DFT results

compound & symmetry & system & functional & remark & Hall carrier density at 295 K from the absolute value of the average Hall coefficient [×10²² cm⁻³] & Hall mobility at 295 K normalized to a 1 nm mean free path [cm²/Vs] \\
\hline
LaIr$_{4}$B$_{4}$ & P4$_{2}$/n & r2SCAN structure & LAK + Boltzmann transport with a constant mean free path & the same calculation in r2SCAN missed its lab check; so anisotropic that a polycrystal's value can lie far from the mean & 0.754 & 2.79 \\
L21 ScCu$_{2}$Ga & - & r2SCAN structure & r2SCAN+SOC + Boltzmann transport with a constant mean free path & the same calculation in r2SCAN missed its lab check & 2.45 & 1.96 \\